Crystal & Method & Remark & Result \\
\hline
isolated bismuth adatom on the clean (0001) face of alpha-phase Al₂O₃ & r2SCAN+rVV10 & this method missed its lab check on barriers & hopping diffusion barrier in the easiest direction 0.431 eV \\
isolated W adatom on W-doped Cu(111) (25% substitution in the first layer) & DFT-PBEsol & not checked against measurements; the adatom is metastable, as it's lower once it enters or rearranges the surface; it may sink or react before it hops; the adatom is partly embedded, or the surface buckles under it; the added element's arrangement is assumed & hopping diffusion barrier in the easiest direction 0.466 eV; barrier for exchange with a surface atom 0.793 eV \\
lone Co adatom on the Mo-alloyed Ru(0001) surface, with Mo in 25% of top-layer sites & r2SCAN+rVV10 & not checked against measurements; the added element's arrangement is assumed & hopping diffusion barrier in the easiest direction 0.355 eV \\
a single Pt adatom on one layer of pseudomorphic Cu on Pt(111) & r2SCAN+rVV10 & not checked against measurements; the program warned about an electronic state; the added element's arrangement is assumed & hopping diffusion barrier in the easiest direction 0.134 eV; barrier for exchange with a surface atom 0.259 eV \\
isolated H adatom on Rh(100) & r2SCAN+rVV10 & this method missed its lab check on barriers; the program warned about an electronic state & hopping diffusion barrier in the easiest direction 0.062 eV \\
single Ir atom adsorbed on Co(0001) at a biaxial strain of −3% & r2SCAN+rVV10 & not checked against measurements & hopping diffusion barrier in the easiest direction 0.016 eV \\
a single Ti adatom on Nb(100) & DFT-PBEsol & the same calculation in r2SCAN+rVV10 missed its lab check on barriers; functionals disagree on its spin & hopping diffusion barrier in the easiest direction 0.536 eV \\
Ir/Ni(111) (single adatom, 1.5% biaxial tensile strain) & r2SCAN+rVV10 & not checked against measurements & hopping diffusion barrier in the easiest direction 0.079 eV \\
Ni/Mo(110) (single adatom, 1.5% biaxial tensile strain) & RPBE & not checked against measurements & hopping diffusion barrier in the easiest direction 0.377 eV \\
isolated Ir adatom on Zr(0001) & DFT-PBEsol & the same calculation in r2SCAN+rVV10 missed its lab check on barriers; the adatom is metastable, as it's lower once it enters or rearranges the surface & hopping diffusion barrier in the easiest direction 0.457 eV \\
isolated Al adatom on W(211) & DFT-PBEsol & the same calculation in r2SCAN+rVV10 missed its lab check on barriers & hopping diffusion barrier in the easiest direction 0.458 eV; hopping diffusion barrier in the second easiest direction 1.755 eV; barrier for exchange with a surface atom 2.263 eV \\
isolated Y adatom on Ir(111) & DFT-PBEsol & the same calculation in r2SCAN+rVV10 missed its lab check on barriers & hopping diffusion barrier in the easiest direction 0.248 eV \\
single Cl atom adsorbed on monolayer 1T-SnS₂ & rev-vdW-DF2 & the same calculation in r2SCAN+rVV10 missed its lab check on barriers & hopping diffusion barrier in the easiest direction 0.320 eV \\
Sb monomer on bare TiC(100) & r2SCAN+rVV10 & this method missed its lab check on barriers & hopping diffusion barrier in the easiest direction 0.221 eV \\
Sb monomer on bare MgO(100) & rev-vdW-DF2 & the same calculation in r2SCAN+rVV10 missed its lab check on barriers; the search for paths was incomplete; a saddle lies slightly off the traced path; assumes that the spin changes freely along the path & hopping diffusion barrier in the easiest direction 0.392 eV \\
isolated Cl adatom on Al(110) & DFT-PBEsol & the same calculation in r2SCAN+rVV10 missed its lab check on barriers & hopping diffusion barrier in the easiest direction 0.085 eV; hopping diffusion barrier in the second easiest direction 0.270 eV \\